| Crystal | Case | Functional | Remark | Thermochemical threshold energy at 0 K [eV] |
|---|---|---|---|---|
| gas-phase dissociative ionization e⁻ + Ti(vinyl)4 → Ti(vinyl)3 + C2H3⁺ + 2 e⁻ | - | B2GP-PLYP-D3(BJ)//ωB97X-D3(BJ) | not checked against measurements | 11.42 |
| gas-phase dissociative electron attachment e⁻ + AlMe2(NHMe) → AlMe2⁻ + NHMe | - | PBE0-D3(BJ)//ωB97X-D3(BJ) | not checked against measurements | 3.35 |
| gas-phase DI process e⁻ + W(CO)(NO) → 2e⁻ + W(NO)⁺ + CO | - | ωB97M-V//ωB97X-D3(BJ) | not checked against measurements; unsure, as CCSD(T) disagrees; a ground state's spin is unsure | 9.32 |
| the gas-phase dissociative ionization e⁻ + TaO(OH) → Ta(OH) + O⁺ + 2 e⁻ | - | CCSD(T)//ωB97X-D3(BJ) | not checked against measurements; spin-contaminated | 21.68 |
| the gas-phase dissociative ionization e⁻ + Al(SiH3)3 → Al(SiH3)2⁺ + SiH3 + 2 e⁻ | - | CCSD(T)//ωB97X-D3(BJ) | not checked against measurements | 9.24 |
| the gas-phase dissociative ionization e⁻ + CH2ClI → CHClI⁺ + H + 2 e⁻ | - | CCSD(T)//ωB97X-D3(BJ) | - | 12.05 |
| dissociative electron attachment to gas-phase CrBr3 yielding CrBr2⁻ + Br | - | PBE0-D3(BJ)//ωB97X-D3(BJ) | not checked against measurements | -0.45 |
| gas-phase dissociative electron attachment e⁻ + Hf(MeCp)Me(OMe) → Hf(MeCp)Me⁻ + OCH3 | - | ωB97M-V//ωB97X-D3(BJ) | not checked against measurements | 4.82 |
| the gas-phase dissociative ionization e⁻ + OsI4 → OsI3⁺ + I + 2 e⁻ | - | ωB97M-V//ωB97X-D3(BJ) | not checked against measurements | 10.10 |
| the gas-phase dissociative ionization e⁻ + MeOCH2CH2OMe → CH2OMe⁺ + CH2OMe + 2 e⁻ | parent molecule: 1,2-dimethoxyethane | B2GP-PLYP-D3(BJ)//ωB97X-D3(BJ) | this method's mean absolute error is over its lab check's limit | 10.33 |
| the gas-phase dissociative ionization e⁻ + Ru(CO)3(CNMe) → Ru(CO)3 + CNMe⁺ + 2 e⁻ | CNMe: methyl isocyanide | ωB97M-V//ωB97X-D3(BJ) | not checked against measurements | 13.31 |
| PF3⁻ formation from gaseous Ir(CO)(PF3) by electron-induced ion-pair dissociation, leaving Ir(CO)⁺ | - | ωB97M-V//ωB97X-D3(BJ) | not checked against measurements | 10.61 |
| process CH2F(g) + e⁻ → CH2(g) + F⁺(g) + 2e⁻ | - | ωB97M-V//ωB97X-D3(BJ) | not checked against measurements | 22.60 |
| gas-phase reaction e + Ni(CO) → CO⁺ + Ni + 2e | - | r2SCAN-D4//ωB97X-D3(BJ) | not checked against measurements; the double hybrid and the other functionals disagree; an electronic state is unsure | 15.86 |
| electron ionization of gaseous AsH2(CF3) with neutral loss of AsH2 to leave CF3⁺ and 2 free electrons | - | B2GP-PLYP-D3(BJ)//ωB97X-D3(BJ) | not checked against measurements | 11.70 |
| gas-phase dissociative electron attachment e⁻ + SnMeF2 → SnMeF + F⁻ | - | CCSD(T)//ωB97X-D3(BJ) | not checked against measurements | 0.21 |
| gas-phase dissociative electron attachment e⁻ + AcOEt → OAc + C2H5⁻ | parent molecule: ethyl acetate | r2SCAN-D4//ωB97X-D3(BJ) | not checked against measurements | 3.68 |
| the gas-phase dissociative electron attachment e⁻ + Rh(hfac)(CO)2 → Rh(hfac)(CO)⁻ + CO | hfac: hexafluoroacetylacetonato | PBE0-D3(BJ)//ωB97X-D3(BJ) | not checked against measurements | -0.03 |
| production of NO⁻ plus Fe(CO) by dissociative attachment of a free electron to vapor-phase Fe(CO)(NO) | - | CCSD(T)//ωB97X-D3(BJ) | not checked against measurements; some of this molecule's thresholds have a large triples correction; a ground state's spin is unsure | 2.30 |
| the gas-phase ion-pair formation e⁻ + AlH3(OMe2) → AlH2(OMe2)⁺ + H⁻ + e⁻ | - | r2SCAN-D4//ωB97X-D3(BJ) | not checked against measurements | 8.28 |
| Zr(NH2)3⁺ formation from gas-phase ZrCl(NH2)3 (e⁻ + ZrCl(NH2)3 → Zr(NH2)3⁺ + Cl + 2e⁻) | - | ωB97M-V//ωB97X-D3(BJ) | not checked against measurements | 10.98 |
| polar dissociation of an isolated AlHF molecule to AlF⁺ and H⁻ by electron impact | - | B2GP-PLYP-D3(BJ)//ωB97X-D3(BJ) | not checked against measurements | 10.43 |
| polar dissociation of an isolated ZrF3(OH) molecule to ZrF2(OH)⁺ and F⁻ by electron impact | - | PBE0-D3(BJ)//ωB97X-D3(BJ) | not checked against measurements | 10.68 |
| gas-phase dissociative ionization e⁻ + RhCp(CO)(SMe2) → Rh(CO)(SMe2) + Cp⁺ + 2 e⁻ | - | ωB97M-V//ωB97X-D3(BJ) | not checked against measurements | 11.56 |
| the gas-phase dissociative ionization e⁻ + NiCl2(NHMe2) → NiCl(NHMe2) + Cl⁺ + 2 e⁻ | - | r2SCAN-D4//ωB97X-D3(BJ) | not checked against measurements | 16.74 |
| gas-phase dissociative ionization e⁻ + c-C4F6 → C4F5 (SMILES F[C]1C(F)=C(F)C1(F)F) + F⁺ + 2 e⁻ | parent molecule: hexafluorocyclobutene | CCSD(T)//ωB97X-D3(BJ) | - | 22.30 |
| polar dissociation of an isolated CuCl(PH3) molecule to Cu(PH3)⁺ and Cl⁻ by electron impact | - | PBE0-D3(BJ)//ωB97X-D3(BJ) | not checked against measurements | 7.26 |
| process TaO(OH)3(g) + e⁻ → Ta(OH)3(g) + O⁺(g) + 2e⁻ | - | B2GP-PLYP-D3(BJ)//ωB97X-D3(BJ) | not checked against measurements | 21.81 |
| electron-attachment-induced dissociation of gaseous MoO into O⁻ and a neutral molybdenum atom | - | r2SCAN-D4//ωB97X-D3(BJ) | not checked against measurements | 3.85 |
| process MoHCl4(g) + e⁻ → MoCl4(g) + H⁺(g) + 2e⁻ | - | B2GP-PLYP-D3(BJ)//ωB97X-D3(BJ) | not checked against measurements | 14.87 |
| gas-phase dissociative ionization e⁻ + HNEt2 → NEt2⁺ (rearranged) + H + 2 e⁻ | parent molecule: diethylamine | CCSD(T)//ωB97X-D3(BJ) | - | 9.08 |
| gas-phase dissociative ionization e⁻ + GeCl3(NMe2) → GeCl3⁺ + NMe2 + 2 e⁻ | - | B2GP-PLYP-D3(BJ)//ωB97X-D3(BJ) | not checked against measurements | 11.61 |